formula	space group	case	method	remark	electron effective mass [m_e]
GaInCu$_2$O$_4$	P2/m, monoclinic	-	revPBE+D3(BJ)	doubtful: the gap is so narrow that the bands may be inverted	0.47
Sc2GeSiO7	Cm	-	PBEsol	-	2.22
Ti$_3$HfO$_8$	Cm, monoclinic	under biaxial strain of -0.75% in the (001) plane	GFN1-xTB (tight binding)	-	2.02
SnTlKF$_6$	P3m1, trigonal	-	PBEsol	doubtful	1.12
PbCdSeTe	P3m1, trigonal	-	LDA	doubtful	0.34
MgZnSn2O6	R3	-	optB88-vdW+U	-	0.25
SnGe$_3$TeSe$_3$	Pm, monoclinic	under biaxial strain of +2.4% in the (001) plane	r2SCAN	-	0.27
AlAsNP	P3m1, trigonal	-	r2SCAN+rVV10	-	0.46